Computed values

Calculations on La2Pd2In (No. 127) with DFT (r2SCAN) yield an E_f of -0.90 eV/atom. Calculations on HgCdO2 (No. 12) with DFT (r2SCAN) yield an E_f of -0.85 eV/atom.